compound; space group; case; functional; result
Pb3S2Cl2; #12; -; DFT-PBEsol; "hole mass (harmonic mean over directions) 0.346 m_e; shear modulus (Hill average) 8.23 GPa; Young's modulus (Hill average) 21.91 GPa; highest zone-centre vibration of the computed cell 240.0 cm⁻¹; Poisson's ratio (Hill average) 0.331; longitudinal speed of sound in a polycrystal 2.370 km/s"
B1 KCl; -; lattice fixed to that of TlCl; DFT (LDA); hole mass (harmonic mean over directions) 1.449 m_e